Computed values

compound & symmetry & theory & remark & result \\
\hline
FeSeS & Pmn2$_1$ & PBEsol & - & orientationally averaged effective hole mass (harmonic average) 0.745 m₀; G$_{Hill}$ 117.0 GPa; isotropic Young's modulus in the Voigt–Reuss–Hill (VRH) scheme 280.2 GPa; Poisson's ratio (Voigt–Reuss–Hill average) 0.197; longitudinal sound speed in the polycrystalline material 6.964 km/s \\
Bi$_3$SbTe$_6$ & Pm & LDA & doubtful: the gap is so narrow that the bands may be inverted & orientationally averaged effective hole mass (harmonic average) 0.119 m₀ \\